ordered Si$_{2.5}$Ge$_{0.5}$C$_2$ (Cm, monoclinic) / DFT (PBEsol) / near-Fermi-level density of states (DOS, window half-width ≈ 0.4 eV) 0.098 states/eV per atom
Ti$_2$CTe$_2$ (I4/mmm, tetragonal), atomically thin sheet, 3 layers thick / r²SCAN+rVV10 / average nearest-neighbour interatomic distance 2.377 Å / vertical height h between the lowest and highest atoms 17.13 Å / average layer-to-layer distance 6.616 Å